DFT results

DFT (r2SCAN) run on ZrN (Fm-3m), in compression along [100], other stresses relaxed finished: interatomic distance of the most elongated Zr-N neighbor pair at 10% strain in compression = 2.343 Å, interatomic distance of the most elongated Zr-N neighbor pair at 12% strain in compression = 2.356 Å